AlHf₄N₃ in P6₃/mmc, aluminum 2p core state, reference: aluminium, in space group 225 by DFT-r2SCAN → binding energy with respect to E_F 72.28 eV, core-level shift -0.42 eV, core-level shift in the initial-state approximation -0.64 eV, final-state contribution to the core-level shift 0.22 eV
Y5Si4 in P21/c, Y 3d core level, reference: yttrium, in space group 194 by DFT-r2SCAN → binding energy with respect to E_F 155.81 eV, core-level shift 0.01 eV, core-level shift in the initial-state approximation -0.16 eV, final-state contribution to the core-level shift 0.16 eV
Zr₄GaN₂ in Cmcm, zirconium 3d core state, reference: zirconium, in space group 194 by DFT-r2SCAN → binding energy with respect to E_F 179.14 eV, core-level shift 0.34 eV, core-level shift in the initial-state approximation 0.16 eV, final-state contribution to the core-level shift 0.19 eV
Zr₈C₃N₂ in C2/m, zirconium 3d core state, reference: zirconium, in space group 194 by DFT-r2SCAN → binding energy with respect to E_F 178.98 eV, core-level shift 0.18 eV, core-level shift in the initial-state approximation -0.11 eV, final-state contribution to the core-level shift 0.28 eV
WAl₁₂ in Im-3, tungsten 4f core state, reference: tungsten, in space group 229 by DFT-r2SCAN → binding energy with respect to E_F 30.16 eV, core-level shift -1.24 eV, core-level shift in the initial-state approximation -1.12 eV, final-state contribution to the core-level shift -0.11 eV
coldwellite (Pd₃Ag₂S), silver 3d core state, reference: silver, in space group 225 by DFT-r2SCAN → binding energy with respect to E_F 368.12 eV, core-level shift -0.18 eV, core-level shift in the initial-state approximation -0.46 eV, final-state contribution to the core-level shift 0.28 eV
tetragonal YC₂ in I4/mmm, carbon 1s core state by DFT-HSE06 → binding energy with respect to E_F 282.74 eV
CuAl2-type Fe₂B, boron 1s core state, reference: ZrB2, in space group 191 by DFT-r2SCAN → binding energy with respect to E_F 188.04 eV, core-level shift 0.14 eV, core-level shift in the initial-state approximation 0.45 eV, final-state contribution to the core-level shift -0.31 eV
Rb₂Sc₂InTe₆ in C2/m, scandium 2p core state, reference: scandium, in space group 194 by DFT-r2SCAN → binding energy with respect to E_F 399.12 eV, core-level shift 0.82 eV, core-level shift in the initial-state approximation 0.27 eV, final-state contribution to the core-level shift 0.55 eV
RhSn2 in Cmce, Rh 3d core level, reference: rhodium, in space group 225 by DFT-r2SCAN → binding energy with respect to E_F 306.85 eV, core-level shift -0.35 eV, core-level shift in the initial-state approximation -0.73 eV, final-state contribution to the core-level shift 0.37 eV
ordered Hf₀.₂₅Zr₀.₇₅Nb₂ in R3m, niobium 3d core state, reference: niobium, in space group 229 by DFT-r2SCAN → binding energy with respect to E_F 202.06 eV, core-level shift -0.24 eV, core-level shift in the initial-state approximation -0.23 eV, final-state contribution to the core-level shift -0.01 eV
perovskite Ti₃AlC, carbon 1s core state by DFT-HSE06 → binding energy with respect to E_F 281.86 eV
PrAuSb₂ in P4/nmm, antimony 3d core state, reference: antimony, in space group 166 by DFT-r2SCAN → binding energy with respect to E_F 527.49 eV, core-level shift -0.71 eV, core-level shift in the initial-state approximation -0.75 eV, final-state contribution to the core-level shift 0.04 eV
NaCl-type LaP, phosphorus 2p core state, reference: CoP, in space group 62 by DFT-r2SCAN → binding energy with respect to E_F 126.35 eV, core-level shift -3.15 eV, core-level shift in the initial-state approximation -3.28 eV, final-state contribution to the core-level shift 0.13 eV
Ti2Ag in I4/mmm, Ag 3d core level, reference: silver, in space group 225 by DFT-r2SCAN → binding energy with respect to E_F 368.73 eV, core-level shift 0.43 eV, core-level shift in the initial-state approximation 0.68 eV, final-state contribution to the core-level shift -0.26 eV
SrFeGa₃ in Pm-3m, gallium 2p core state, reference: gallium, in space group 64 by DFT-r2SCAN → binding energy with respect to E_F 1116.50 eV, core-level shift 0.10 eV, core-level shift in the initial-state approximation 0.09 eV, final-state contribution to the core-level shift 0.01 eV